DFT results

Co6NbTa (space group Fm-3m, #225), biaxially strained by +2% in the (110) plane
functional: HSE06
volume: 12 Å³ per atom

AgPt6Mg (space group Fm-3m, #225)
functional: WC
volume: 15 Å³ per atom